Formula & Space group & Functional & V/N [A^3/atom] \\
\hline
Mg5S2Se2Te & R3m & HSE & 26.2 \\
Cs2K3NaH4F2 & C2 & r²SCAN+D4 & 23.1 \\
AgCu₆In & P-6m2 & r²SCAN & 13.4 \\
K₂Li₄BiAs & Pmm2 & r²SCAN+SOC & 26.2 \\